Computed values

Task: estimate the r²SCAN-D4//ωB97X-D3(BJ) result for the loss of H⁻ from MoO2H2 on gas-phase electron attachment to leave neutral MoO2H (remark: not checked against measurements).
Answer: thermochemical onset at 0 K 2.31 eV

Q: What does ωB97M-V//ωB97X-D3(BJ) give for the gas-phase dissociative ionization e⁻ + GaF3(PMe3) → GaF3 + PMe3⁺ + 2 e⁻ (remark: not checked against measurements)?
A: The thermochemical onset at 0 K is 9.44 eV.

Q: What does PBE0-D3(BJ)//ωB97X-D3(BJ) give for the gas-phase ion-pair formation e⁻ + InCl2(OSiMe3) → InCl(OSiMe3)⁺ + Cl⁻ + e⁻ (remark: not checked against measurements)?
A: The thermochemical onset at 0 K is 7.61 eV.

Q: What does r²SCAN-D4//ωB97X-D3(BJ) give for the gas-phase dissociative electron attachment e⁻ + Si(allyl)H3 → SiH3 + allyl⁻ (remark: not checked against measurements)?
A: The thermochemical onset at 0 K is 2.33 eV.

Task: estimate the PBE0-D3(BJ)//ωB97X-D3(BJ) result for the gas-phase dissociative electron attachment e⁻ + BMe2(SiCl3) → BMe2 + SiCl3⁻ (remark: not checked against measurements).
Answer: thermochemical onset at 0 K 0.90 eV

Q: What does CCSD(T)//ωB97X-D3(BJ) give for the loss of O⁻ from NbO(NH2) on gas-phase electron attachment to leave neutral Nb(NH2) (remark: not checked against measurements; some of this molecule's thresholds have a large triples correction)?
A: The thermochemical onset at 0 K is 6.07 eV.

Task: estimate the PBE0-D3(BJ)//ωB97X-D3(BJ) result for electron-impact ion-pair formation from gas-phase BCl2(O2CH) yielding BCl2⁺ and O2CH⁻ (remark: not checked against measurements).
Answer: thermochemical onset at 0 K 9.46 eV

Q: What does ωB97M-V//ωB97X-D3(BJ) give for e + TaI5 → I + TaI4+ + 2e (dissociative ionization, gas phase) (remark: not checked against measurements)?
A: The thermochemical onset at 0 K is 8.55 eV.

Task: estimate the CCSD(T)//ωB97X-D3(BJ) result for OH⁻ formation via Os atom loss upon electron attachment to gas-phase Os(OH) (remark: not checked against measurements; includes a large, rough spin-orbit shift).
Answer: thermochemical onset at 0 K 1.74 eV

Task: estimate the CCSD(T)//ωB97X-D3(BJ) result for electron-impact ion-pair formation from gas-phase Zr(OH)4 yielding Zr(OH)3⁺ and OH⁻ (remark: not checked against measurements).
Answer: thermochemical onset at 0 K 10.03 eV

Q: What does CCSD(T)//ωB97X-D3(BJ) give for electron-impact ion-pair formation from gas-phase Rh(CO)(NH3) producing Rh(CO)⁻ and NH3⁺ (remark: not checked against measurements)?
A: The thermochemical onset at 0 K is 10.11 eV.

Task: estimate the B2GP-PLYP-D3(BJ)//ωB97X-D3(BJ) result for the loss of H⁻ from TaH2F on gas-phase electron attachment to leave neutral TaHF (remark: not checked against measurements; a ground state's spin is unsure).
Answer: thermochemical onset at 0 K 2.77 eV

Task: estimate the B2GP-PLYP-D3(BJ)//ωB97X-D3(BJ) result for e + SiH(NH2)3 → H + Si(NH2)3+ + 2e (dissociative ionization, gas phase) (remark: not checked against measurements).
Answer: thermochemical onset at 0 K 9.27 eV

Q: What does CCSD(T)//ωB97X-D3(BJ) give for e + C2HF5 → F + CF3CHF+ + 2e (dissociative ionization, gas phase) (parent molecule: pentafluoroethane)?
A: The thermochemical onset at 0 K is 14.66 eV.

Task: estimate the B2GP-PLYP-D3(BJ)//ωB97X-D3(BJ) result for the gas-phase dissociative electron attachment e⁻ + CH2FI → CH2F + I⁻ (remark: not checked against measurements).
Answer: thermochemical onset at 0 K -0.74 eV

Task: estimate the CCSD(T)//ωB97X-D3(BJ) result for the gas-phase dissociative electron attachment e⁻ + SiF(NMe2) → Si(NMe2)⁻ + F (remark: not checked against measurements; a ground state's spin is unsure).
Answer: thermochemical onset at 0 K 6.18 eV

Task: estimate the r²SCAN-D4//ωB97X-D3(BJ) result for the reaction Ni(PF3)(g) + e⁻ → Ni(g) + PF3⁺(g) + 2e⁻ (remark: not checked against measurements; the double hybrid and the other functionals disagree; an electronic state is unsure).
Answer: thermochemical onset at 0 K 12.66 eV

Task: estimate the ωB97M-V//ωB97X-D3(BJ) result for the gas-phase dissociative electron attachment e⁻ + GaMe2(OH2) → GaMe(OH2) + CH3⁻ (remark: not checked against measurements).
Answer: thermochemical onset at 0 K 1.41 eV

Q: What does B2GP-PLYP-D3(BJ)//ωB97X-D3(BJ) give for the gas-phase dissociative electron attachment e⁻ + Sn(tBu)(NMe2)3 → Sn(NMe2)3⁻ + tBu (remark: not checked against measurements)?
A: The thermochemical onset at 0 K is 0.02 eV.

Q: What does B2GP-PLYP-D3(BJ)//ωB97X-D3(BJ) give for the formation of the MoO⁺/Br⁻ ion pair in electron collisions with free MoOBr molecules (remark: not checked against measurements; a ground state's spin is unsure)?
A: The thermochemical onset at 0 K is 8.36 eV.

Q: What does PBE0-D3(BJ)//ωB97X-D3(BJ) give for the gas-phase dissociative ionization e⁻ + MoMeF2 → MoMeF + F⁺ + 2 e⁻ (remark: not checked against measurements)?
A: The thermochemical onset at 0 K is 22.75 eV.

Q: What does CCSD(T)//ωB97X-D3(BJ) give for e + SiHClI2 → Cl + SiHI2+ + 2e (dissociative ionization, gas phase) (remark: not checked against measurements)?
A: The thermochemical onset at 0 K is 11.78 eV.

Q: What does CCSD(T)//ωB97X-D3(BJ) give for the gas-phase dissociative ionization e⁻ + TeMe(NCO) → TeMe⁺ + NCO + 2 e⁻ (remark: not checked against measurements)?
A: The thermochemical onset at 0 K is 10.92 eV.

Q: What does ωB97M-V//ωB97X-D3(BJ) give for the gas-phase dissociative ionization e⁻ + SiMe3(Me-amd) → SiMe2(Me-amd) + CH3⁺ + 2 e⁻ (Me-amd: N,N'-dimethylacetamidinato) (remark: not checked against measurements)?
A: The thermochemical onset at 0 K is 13.33 eV.